{"formula": "Ga2AlVO6", "sg": "C2/c, No. 15", "xc": "r2SCAN+U", "Ga root mean square displacement (1D RMSD) at 0 K [Å]": 0.035, "Al root mean square displacement (1D RMSD) at 0 K [Å]": 0.043, "V root mean square displacement (1D RMSD) at 0 K [Å]": 0.037, "O root mean square displacement (1D RMSD) at 0 K [Å]": 0.051}
{"formula": "CsCl-type USb", "xc": "r2SCAN+rVV10", "U root mean square displacement (1D RMSD) at 0 K [Å]": 0.032, "Sb root mean square displacement (1D RMSD) at 0 K [Å]": 0.037}
{"formula": "Ag2PbO2", "sg": "C2/c, No. 15", "xc": "DFT-r2SCAN", "Ag root mean square displacement (1D RMSD) at 0 K [Å]": 0.047, "Pb root mean square displacement (1D RMSD) at 0 K [Å]": 0.037, "O root mean square displacement (1D RMSD) at 0 K [Å]": 0.060}
{"formula": "Ru2O5", "sg": "C2/m, No. 12", "xc": "DFT-r2SCAN", "Ru root mean square displacement (1D RMSD) at 0 K [Å]": 0.031, "O root mean square displacement (1D RMSD) at 0 K [Å]": 0.055}
{"formula": "K2Te3", "sg": "Pnma, No. 62", "xc": "r2SCAN+rVV10", "K root mean square displacement (1D RMSD) at 0 K [Å]": 0.070, "Te root mean square displacement (1D RMSD) at 0 K [Å]": 0.047}
{"formula": "Cu2InBSe4", "sg": "I-4, No. 82", "xc": "DFT-r2SCAN", "Cu root mean square displacement (1D RMSD) at 0 K [Å]": 0.053, "In root mean square displacement (1D RMSD) at 0 K [Å]": 0.040, "B root mean square displacement (1D RMSD) at 0 K [Å]": 0.061, "Se root mean square displacement (1D RMSD) at 0 K [Å]": 0.041}
{"formula": "orthorhombic PdGe", "xc": "DFT-r2SCAN", "Pd root mean square displacement (1D RMSD) at 0 K [Å]": 0.038, "Ge root mean square displacement (1D RMSD) at 0 K [Å]": 0.040}
{"formula": "chondrodite Mg5Si2O8F2", "xc": "DFT-r2SCAN", "Mg root mean square displacement (1D RMSD) at 0 K [Å]": 0.050, "Si root mean square displacement (1D RMSD) at 0 K [Å]": 0.040, "O root mean square displacement (1D RMSD) at 0 K [Å]": 0.052, "F root mean square displacement (1D RMSD) at 0 K [Å]": 0.059}
{"formula": "Rb2SrP2O6", "sg": "C2/m, No. 12", "xc": "DFT-r2SCAN", "Rb root mean square displacement (1D RMSD) at 0 K [Å]": 0.052, "Sr root mean square displacement (1D RMSD) at 0 K [Å]": 0.039, "P root mean square displacement (1D RMSD) at 0 K [Å]": 0.043, "O root mean square displacement (1D RMSD) at 0 K [Å]": 0.067}
{"formula": "Rb3PtH5", "sg": "P4/mbm, No. 127", "xc": "DFT-r2SCAN", "Rb root mean square displacement (1D RMSD) at 0 K [Å]": 0.061, "Pt root mean square displacement (1D RMSD) at 0 K [Å]": 0.042, "H root mean square displacement (1D RMSD) at 0 K [Å]": 0.166}
{"formula": "BaCaSn", "sg": "P4/nmm, No. 129", "xc": "DFT-r2SCAN", "Ba root mean square displacement (1D RMSD) at 0 K [Å]": 0.047, "Ca root mean square displacement (1D RMSD) at 0 K [Å]": 0.055, "Sn root mean square displacement (1D RMSD) at 0 K [Å]": 0.043}
{"formula": "La2NiMnO6", "sg": "P21/c, No. 14", "xc": "r2SCAN+U", "La root mean square displacement (1D RMSD) at 0 K [Å]": 0.033, "Ni root mean square displacement (1D RMSD) at 0 K [Å]": 0.037, "Mn root mean square displacement (1D RMSD) at 0 K [Å]": 0.033, "O root mean square displacement (1D RMSD) at 0 K [Å]": 0.057}
{"formula": "LaZnAl11O19", "sg": "P63mc, No. 186", "xc": "DFT-r2SCAN", "La root mean square displacement (1D RMSD) at 0 K [Å]": 0.034, "Zn root mean square displacement (1D RMSD) at 0 K [Å]": 0.037, "Al root mean square displacement (1D RMSD) at 0 K [Å]": 0.041, "O root mean square displacement (1D RMSD) at 0 K [Å]": 0.049}
{"formula": "LaAl(PO4)2", "sg": "P-3, No. 147", "xc": "DFT-r2SCAN", "La root mean square displacement (1D RMSD) at 0 K [Å]": 0.038, "Al root mean square displacement (1D RMSD) at 0 K [Å]": 0.043, "P root mean square displacement (1D RMSD) at 0 K [Å]": 0.038, "O root mean square displacement (1D RMSD) at 0 K [Å]": 0.057}
{"formula": "Na2PtH6", "sg": "Fm-3m", "xc": "DFT-r2SCAN", "Na root mean square displacement (1D RMSD) at 0 K [Å]": 0.073, "Pt root mean square displacement (1D RMSD) at 0 K [Å]": 0.037, "H root mean square displacement (1D RMSD) at 0 K [Å]": 0.148}
{"formula": "Ba2MgBiAs", "sg": "Cmc21", "xc": "r2SCAN+rVV10", "Ba root mean square displacement (1D RMSD) at 0 K [Å]": 0.042, "Mg root mean square displacement (1D RMSD) at 0 K [Å]": 0.062, "Bi root mean square displacement (1D RMSD) at 0 K [Å]": 0.036, "As root mean square displacement (1D RMSD) at 0 K [Å]": 0.046}
{"formula": "La2B8O15", "sg": "P2/c", "xc": "DFT-r2SCAN", "La root mean square displacement (1D RMSD) at 0 K [Å]": 0.033, "B root mean square displacement (1D RMSD) at 0 K [Å]": 0.048, "O root mean square displacement (1D RMSD) at 0 K [Å]": 0.050}
{"formula": "Ruddlesden-Popper Ca4Ti3O10", "xc": "DFT-r2SCAN", "Ca root mean square displacement (1D RMSD) at 0 K [Å]": 0.049, "Ti root mean square displacement (1D RMSD) at 0 K [Å]": 0.040, "O root mean square displacement (1D RMSD) at 0 K [Å]": 0.057}
{"formula": "BaErCuSe3", "sg": "Cmcm, No. 63", "xc": "r2SCAN+rVV10", "Ba root mean square displacement (1D RMSD) at 0 K [Å]": 0.041, "Er root mean square displacement (1D RMSD) at 0 K [Å]": 0.035, "Cu root mean square displacement (1D RMSD) at 0 K [Å]": 0.052, "Se root mean square displacement (1D RMSD) at 0 K [Å]": 0.042}
{"formula": "ZnAl2GeN4", "sg": "I-42m", "xc": "DFT-r2SCAN", "Zn root mean square displacement (1D RMSD) at 0 K [Å]": 0.039, "Al root mean square displacement (1D RMSD) at 0 K [Å]": 0.042, "Ge root mean square displacement (1D RMSD) at 0 K [Å]": 0.032, "N root mean square displacement (1D RMSD) at 0 K [Å]": 0.048}
{"formula": "Ba2Mn2Sb2O", "sg": "P63/mmc, No. 194", "xc": "r2SCAN+rVV10", "Ba root mean square displacement (1D RMSD) at 0 K [Å]": 0.039, "Mn root mean square displacement (1D RMSD) at 0 K [Å]": 0.046, "Sb root mean square displacement (1D RMSD) at 0 K [Å]": 0.039, "O root mean square displacement (1D RMSD) at 0 K [Å]": 0.061}
{"formula": "CuMnSbS4", "sg": "Imma, No. 74", "xc": "DFT-r2SCAN", "Cu root mean square displacement (1D RMSD) at 0 K [Å]": 0.051, "Mn root mean square displacement (1D RMSD) at 0 K [Å]": 0.048, "Sb root mean square displacement (1D RMSD) at 0 K [Å]": 0.038, "S root mean square displacement (1D RMSD) at 0 K [Å]": 0.053}
{"formula": "ordered Cd0.25Zn0.75Se", "sg": "P-43m, No. 215", "xc": "DFT-r2SCAN", "Cd root mean square displacement (1D RMSD) at 0 K [Å]": 0.045, "Zn root mean square displacement (1D RMSD) at 0 K [Å]": 0.049, "Se root mean square displacement (1D RMSD) at 0 K [Å]": 0.043}
{"formula": "Ba3Ca3As4P2", "sg": "P-62m, No. 189", "xc": "r2SCAN+rVV10", "Ba root mean square displacement (1D RMSD) at 0 K [Å]": 0.039, "Ca root mean square displacement (1D RMSD) at 0 K [Å]": 0.055, "As root mean square displacement (1D RMSD) at 0 K [Å]": 0.047, "P root mean square displacement (1D RMSD) at 0 K [Å]": 0.056}
{"formula": "MgIn6WO12", "sg": "P-1, No. 2", "xc": "r2SCAN+U", "Mg root mean square displacement (1D RMSD) at 0 K [Å]": 0.048, "In root mean square displacement (1D RMSD) at 0 K [Å]": 0.033, "W root mean square displacement (1D RMSD) at 0 K [Å]": 0.027, "O root mean square displacement (1D RMSD) at 0 K [Å]": 0.054}
{"formula": "Sr3Cr(BO3)3", "sg": "R-3, No. 148", "xc": "r2SCAN+U", "Sr root mean square displacement (1D RMSD) at 0 K [Å]": 0.039, "Cr root mean square displacement (1D RMSD) at 0 K [Å]": 0.037, "B root mean square displacement (1D RMSD) at 0 K [Å]": 0.052, "O root mean square displacement (1D RMSD) at 0 K [Å]": 0.057}
{"formula": "Ca2HfTiO6", "sg": "P21/c, No. 14", "xc": "DFT-r2SCAN", "Ca root mean square displacement (1D RMSD) at 0 K [Å]": 0.049, "Hf root mean square displacement (1D RMSD) at 0 K [Å]": 0.028, "Ti root mean square displacement (1D RMSD) at 0 K [Å]": 0.038, "O root mean square displacement (1D RMSD) at 0 K [Å]": 0.056}
{"formula": "antiperovskite Ca3SnO", "xc": "DFT-r2SCAN", "Ca root mean square displacement (1D RMSD) at 0 K [Å]": 0.052, "Sn root mean square displacement (1D RMSD) at 0 K [Å]": 0.039, "O root mean square displacement (1D RMSD) at 0 K [Å]": 0.059}
{"formula": "Ag2In2TeSe3", "sg": "C2, No. 5", "xc": "r2SCAN+rVV10", "Ag root mean square displacement (1D RMSD) at 0 K [Å]": 0.058, "In root mean square displacement (1D RMSD) at 0 K [Å]": 0.045, "Te root mean square displacement (1D RMSD) at 0 K [Å]": 0.044, "Se root mean square displacement (1D RMSD) at 0 K [Å]": 0.048}
{"formula": "Lu2O3", "sg": "Ia-3, No. 206", "xc": "DFT-r2SCAN", "Lu root mean square displacement (1D RMSD) at 0 K [Å]": 0.028, "O root mean square displacement (1D RMSD) at 0 K [Å]": 0.053}
{"formula": "BaZnBe2(BO3)2F2", "sg": "P-3", "xc": "DFT-r2SCAN", "Ba root mean square displacement (1D RMSD) at 0 K [Å]": 0.037, "Zn root mean square displacement (1D RMSD) at 0 K [Å]": 0.041, "Be root mean square displacement (1D RMSD) at 0 K [Å]": 0.058, "B root mean square displacement (1D RMSD) at 0 K [Å]": 0.051, "O root mean square displacement (1D RMSD) at 0 K [Å]": 0.055, "F root mean square displacement (1D RMSD) at 0 K [Å]": 0.059}
{"formula": "VMoF6", "sg": "R-3, No. 148", "xc": "r2SCAN+U", "V root mean square displacement (1D RMSD) at 0 K [Å]": 0.039, "Mo root mean square displacement (1D RMSD) at 0 K [Å]": 0.035, "F root mean square displacement (1D RMSD) at 0 K [Å]": 0.064}